First-principles data

ωB97X-D3(BJ) predicts that the gas-phase reaction Hf(N(CH3)2)4 + Si(NH2)4 → Hf(NHSi(NH2)3)(N(CH3)2)3 + HN(CH3)2 (second reactant: a molecular model of an amino group; surface modeled: silicon nitride) has a Hf-N distance (reacting bond in the first reactant) of 2.05 Å, a Hf-N Mayer bond order (reacting bond in the first reactant) of 1.04, a Hirshfeld charge on the Hf in the first reactant of 0.70 e, a H-N distance (reacting bond in the second reactant) of 1.01 Å and a H-N Mayer bond order (reacting bond in the second reactant) of 0.95.

ωB97M-V//r²SCAN+rVV10 gives SiH2Cl2 adsorbate on a clean amorphous InGaZnO4 substrate (coverage 0.86 per nm², reacted: split into SiH2Cl (on O and Zn) and Cl (on Ga), 1 Si-Cl bond opened) (remark: not checked against measurements; one small patch, and a learned potential made the glass; other products may be lower) a reactive adsorption energy from the gas (negative if exothermic) of -2.99 eV.

rev-vdW-DF2 gives the sublimation Al2(OSiMe3)2Cl4(s) → Al2(OSiMe3)2Cl4(g) (molecular crystal, space group P21/c, 2 formula units per primitive cell) (remark: this method missed its lab check on differences between like compounds; this functional's sublimation energies depend on the pseudopotentials) a static sublimation energy (no vibrations) of 113.4 kJ/mol, a sublimation enthalpy at 298 K of 108.6 kJ/mol, an energy to separate the crystal into unrelaxed molecules of 115.9 kJ/mol and an energy change of a free molecule on relaxing from its shape in the crystal of -2.6 kJ/mol.

r²SCAN + Kubo-Greenwood on PBEsol geometries predicts that a random distribution of Si on the Ti sublattice of cubic TiN (space group Fm-3m) (12.0 per 100 lattice sites, or 24% of the Ti sites, atoms at rest, averaged over directions) (remark: not checked against measurements) has a residual resistivity of 117 μΩ cm and a residual resistivity per defect concentration of 9.7 μΩ cm per % of sites.

rev-vdW-DF2 gives SiO adsorbed on Al/Sc-terminated Al3Sc(111) (remark: this method missed its lab check) an adsorption energy (negative if bound) of -2.60 eV and a formation energy (against H2O(g), SiH4(g) and H2(g)) of -1.29 eV.

r²SCAN+rVV10//rev-vdW-DF2 predicts that the elementary step Ta(HBr)(NH2)Br2(ad) → Ta(NH2)Br2(ad) + HBr(ad) on ε-TaN(10-11) terminated by N atoms (remark: the same calculation in rev-vdW-DF2 missed its lab check; only an estimate, as no saddle converged; the top lies below the separated reactants or products) has an activation barrier from the adsorbed reactant of -0.07 eV.

DFT-HSE06 gives interstitial rhodium in diamond cubic Si (space group Fd-3m) (in its lowest form at each charge) a change in formation energy at a hydrostatic volume change of -1.5% (charge +1, Fermi level at the valence band top) of 48 meV, a change in formation energy at a hydrostatic volume change of +1.5% (charge +1, Fermi level at the valence band top) of -44 meV, a change in formation energy at -1% strain under uniaxial stress along [110] in the most favourable orientation (charge +1, Fermi level at the valence band top) of 91 meV and a change in formation energy at +1% strain under uniaxial stress along [110] in the most favourable orientation (charge +1, Fermi level at the valence band top) of 20 meV.

ωB97X-D3(BJ) predicts that the reactant complex for Al(CH3)3 + SiH(OSiH3)3 → Al(Si(OSiH3)3)(CH3)2 + CH4 in the gas phase (singlet; second reactant: a molecular model of a hydride; surface modeled: silica) has a Al-C distance (bond that the reaction breaks) of 1.97 Å, a Al-C Mayer bond order (bond that the reaction breaks) of 1.02, a H-Si distance (bond that the reaction breaks) of 1.46 Å, a H-Si Mayer bond order (bond that the reaction breaks) of 1.00, a Al-Si distance (bond that the reaction forms) of 3.21 Å and a Al-Si Mayer bond order (bond that the reaction forms) of 0.03.

scalar-relativistic r²SCAN predicts that the zinc–palladium neutral-atom pair in isolation (lowest electronic state found, spin-unrestricted) has a net number of unpaired spins (1.4 Å apart) of 0.00, a net number of unpaired spins (1.5 Å apart) of 0.00, a net number of unpaired spins (1.6 Å apart) of 0.00, a net number of unpaired spins (1.8 Å apart) of 0.00, a net number of unpaired spins (2 Å apart) of 0.00 and a net number of unpaired spins (2.2 Å apart) of 0.00.

DFT-PBEsol predicts that an extra O atom at an interstitial site in a stack of monoclinic HfO2(001) between Ti3AlC(001) electrodes (2.1 Å from the electrode's outer plane at interface 2, 7.5×10¹³ per cm²) (remark: one site in one model; includes a wider rearrangement of the stack; not checked against measurements) has a formation energy at the electrode's Fermi level (against O2 molecules) of -5.36 eV.

CCSD(T)//ωB97X-D3(BJ) gives the gas-phase dissociative electron attachment e⁻ + MgH(NHMe) → MgH + NHMe⁻ (remark: not checked against measurements) a thermochemical threshold energy at 0 K of 2.84 eV.

r²SCAN-D4/SMD//B3LYP-D4 gives the cleavage of the Si–Si bond in the Si cluster model Si(SiH3)2(OH)-SiH3 by aqueous OH⁻ (3 further explicit waters, etchant at 1 mol/L, associative path) (remark: this method missed its lab check) a Gibbs energy of the reactant complex relative to the separated reactants (25 °C) of -21.0 kJ/mol, a Gibbs energy of the first transition state relative to the separated reactants (Si-O forms and H transfer, 25 °C) of 32.1 kJ/mol, a Gibbs energy of the first intermediate relative to the separated reactants (adduct, 25 °C) of 9.8 kJ/mol, a Gibbs energy of the second transition state relative to the separated reactants (Si-Si breaks, 25 °C) of 33.0 kJ/mol, a Gibbs energy of the second intermediate relative to the separated reactants (with the bond broken and a new group on the center, 25 °C) of 4.8 kJ/mol and a Gibbs energy of the third transition state relative to the separated reactants (H transfer, 25 °C) of -4.0 kJ/mol.

DFT-PBEsol predicts that (Y, F) co-substituted perovskite BaTiO3 (1 Y on Ti sites and 1 F on O sites per 8 formula units) (lowest arrangement found, stress-free, space group P1, pseudocubic axes a ≤ b ≤ c) (remark: the same calculation in PBEsol on the r2SCAN+rVV10 structure missed its lab check) has an optical permittivity along a of 5.43, an optical permittivity along b of 5.37 and an optical permittivity along c of 5.24.

scalar-relativistic PBE0 gives the hydrogen–yttrium neutral-atom pair in isolation (lowest electronic state found, relative to the separate atoms) (remark: not checked against measurements) an interaction energy (1.2 Å apart) of 2.472 eV, an interaction energy (1.3 Å apart) of 0.591 eV, an interaction energy (1.4 Å apart) of -0.715 eV and an interaction energy (1.5 Å apart) of -1.604 eV.

PBEsol (partly with r²SCAN force constants) + T-matrix and Boltzmann transport predicts that a sulfur substitutional on phosphorus in cubic BP (charge +1, no free-carrier scattering, 1e20 defects/cm³) (remark: the same calculation in r2SCAN missed its lab check on dopants that give free carriers) has a lattice thermal conductivity at 200 K of 907 W/(m K), a lattice thermal conductivity at 400 K of 319 W/(m K) and a lattice thermal conductivity at 600 K of 192 W/(m K).

r²SCAN+rVV10 predicts that one Mn atom on free-standing monolayer 1H-WSe2 with two Se vacancies, one in each face and as close as they can be (where it lands, in a periodic sheet of 79 atoms) has a highest filled level relative to the vacuum (on the atom's side) of -4.92 eV and a lowest empty level relative to the vacuum (on the atom's side) of -3.80 eV.

DFT-r2SCAN predicts that tetragonal (P42/nmc) ZrO2 with In on 6.25% of the cation sites and Ta on 6.25% of the cation sites (stress-free, one quasi-random Zr28In2Ta2O64 cell) (remark: not checked against measurements) has a shortest edge of the pseudocubic cell of 5.090 Å, a middle edge of the pseudocubic cell of 5.092 Å and a longest edge of the pseudocubic cell of 5.246 Å.

DFT-r2SCAN gives an O atom (bonded to 3 In; to 4 In without the defect; 3.22 Å from the defect) at an O vacancy (charge 0; the missing O was bonded to 3 In and 1 Ga; nearest metals Ga at 1.6 Å, In at 1.8 Å, In at 2.4 Å, In at 2.7 Å and In at 3.4 Å) in amorphous indium gallium zinc oxide with an atomic ratio of In:Ga:Zn = 3:1:1 (remark: such values missed their lab check; a learned potential made the glass) a quadrupole coupling C_Q of ¹⁷O of 4.28 MHz and a field-gradient asymmetry η of 0.31.

rev-vdW-DF2 gives PF* → F* + P* on Si-terminated Mo3Si(110) (remark: not checked against measurements) a reaction energy (each species adsorbed separately) of -1.30 eV.

transition-state theory on r²SCAN+rVV10 predicts that Mo(CO)6 adsorbed on a full inhibitor layer of bis(dimethylamino)dimethylsilane (bound by SiMe2(NMe2)2 + H* → SiC4H12N* + C2H7N; 2.1 per nm²), less one molecule per cell, on amorphous SiO2 with 4.1 OH per nm² (1.45 nm² cell) (remark: not checked against measurements; one patch of a glass that a learned potential made; the reference layer relaxed to a lower form; the slab has a lower form; with estimated vibrations) has a Arrhenius activation energy of molecular desorption (250 °C) of 0.48 eV, a log10 of the prefactor of molecular desorption in s⁻¹ (250 °C) of 16.4, a log10 of the rate constant of molecular desorption in s⁻¹ (150 °C) of 10.7, a log10 of the rate constant of molecular desorption in s⁻¹ (250 °C) of 11.8 and a log10 of the rate constant of molecular desorption in s⁻¹ (350 °C) of 12.5.

r²SCAN+rVV10 predicts that the reaction C=C + HF → C(F)-CH of one molecule with one C=C bond in hydrogenated amorphous carbon (a-C:H, 36 at.% H, C96H54 cell) (at one 1.32 Å bond picked as typical, with the attacked C bonded to 3 C, and the double bond's other C to 3 C at angles of 116° and 126° to the bond) (remark: this method missed its lab check on reaction energies; the glass is a bond-switching model) has a reaction energy (from the free gas and the empty glass, negative if favourable) of 0.49 eV.

HSE06-D3(BJ)//r²SCAN+rVV10 gives the etch step HCl(g) → Cl (on 1 Ti) + H (on 1 O) (HCl splitting its H-Cl bond, starting over Ti and O) on bare TiO2 anatase (101) (1.16 nm² cell) (remark: not checked against measurements) an activation barrier (from the adsorbed state) of 0.05 eV, a transition-state energy (relative to the separated reactants) of -0.52 eV and a reverse barrier of 0.56 eV.

HSE06 on r²SCAN geometries predicts that an O atom (bonded to 2 Ga and 1 Zn; 3.01 Å from the defect) at interstitial H (charge -1; as H on metal; nearest metals Zn at 1.7 Å, Zn at 1.8 Å, Ga at 2.5 Å, Zn at 3.1 Å and Ga at 3.3 Å) in amorphous ternary oxide containing gallium and zinc in a mole ratio of 1 to 1 (remark: such values missed their lab check; a learned potential made the glass; usually not the lowest form at this charge) has a quadrupole coupling C_Q of ¹⁷O of 6.00 MHz.

r²SCAN+rVV10//rev-vdW-DF2 gives CH2NH/PtSi(011), Si-terminated, axes b < a < c (remark: the same calculation in rev-vdW-DF2 missed its lab check) an adsorption energy (negative if bound) of -2.35 eV and a formation energy (against CH4(g), NH3(g) and H2(g)) of 0.34 eV.

HSE06 (partly with r²SCAN force constants) + T-matrix and Boltzmann transport gives a selenium substitutional on nitrogen in wurtzite AlN (space group P63mc) (charge +1, no free-carrier scattering, 1e20 defects/cm³, averaged over directions) (remark: the same calculation in r2SCAN missed its lab check on dopants that give free carriers) a lattice thermal conductivity at 300 K (with only the defect's mass change) of 160 W/(m K).

ωB97M-V//ωB97X-D3(BJ) gives the gas-phase dissociation ReMe⁺ → Re⁺ + CH3 (remark: not checked against measurements; unsure, as CCSD(T) disagrees) a dissociation energy at 0 K of 2.71 eV.

B2GP-PLYP-D3(BJ)//ωB97X-D3(BJ) gives the gas-phase dissociative ionization e⁻ + ZrCl(OMe) → Zr(OMe)⁺ + Cl + 2 e⁻ (remark: not checked against measurements; a ground state's spin is unsure) a thermochemical threshold energy at 0 K of 11.08 eV.

r²SCAN+rVV10 gives BCl3 on aminated monoclinic HfO2(001) bearing 3.8 nm⁻² bridging NH2 and 3.8 nm⁻² bridging OH (coverage 0.95 per nm², intact) (remark: not checked against measurements; the surface is metastable, as it has a lower form) an adsorption energy (negative if bound) of -1.65 eV.

ωB97X-D3(BJ) gives the product complex of the gas-phase reaction HfCpCl3 + SiH(OSiH3)3 → HfHCl3 + Si(OSiH3)3(cyclo[CHCHCHCHCH]) (singlet; second reactant: a molecular model of a hydride; surface modeled: silica) an entropy at 298 K and 1 bar relative to the separated reactants of -217.7 J/(mol K), a Hf-Si distance (additional bond between the two reactants) of 3.04 Å, a Hf-Si Mayer bond order (additional bond between the two reactants) of 0.20, a Hf-O distance (additional bond between the two reactants) of 2.17 Å, a Hf-O Mayer bond order (additional bond between the two reactants) of 0.44 and a total Hirshfeld charge on the first reactant's atoms of 0.06 e.

optB86b-vdW gives a parallel MoS2 bilayer whose stacking order changes from AbA BcB to AbA CaC as one layer slides over the other (at -4% biaxial strain, sites lettered from the bottom, anions in capitals) (remark: the same calculation in r2SCAN+rVV10 missed its lab check; sensitive to the choice of valence shells) a width of a shear domain wall (Frenkel-Kontorova model) of 4.66 nm.

harmonic transition-state theory on optB88-vdW//rev-vdW-DF2 predicts that cyclo[C(CH2CH3)(SiI)CHCHCHCH]* decomposition to (EtCp)* and SiI* over Ni-terminated δ-Ni2Si(100) (indexed with b < a < c) (remark: the same calculation in rev-vdW-DF2 missed its lab check on barriers; only an estimate, as no saddle converged) has a log10 of the forward rate constant in s⁻¹ (200 °C) of 6.9, a log10 of the forward rate constant in s⁻¹ (300 °C) of 8.0 and a log10 of the forward rate constant in s⁻¹ (400 °C) of 8.8.

transition-state theory on CCSD(T)//PBE0-D3(BJ) gives the gas-phase reaction Te(OiPr)2 + H2O → Te(OH)(OiPr) + iPrOH (remark: not checked against measurements; the barrier from the reactants' complex may be much higher) a log10 of the rate per molecule in s⁻¹ under 100 Pa of the co-reactant (200 °C) of -5.3, a log10 of the rate per molecule in s⁻¹ under 100 Pa of the co-reactant (300 °C) of -4.0 and a log10 of the rate per molecule in s⁻¹ under 100 Pa of the co-reactant (400 °C) of -3.1.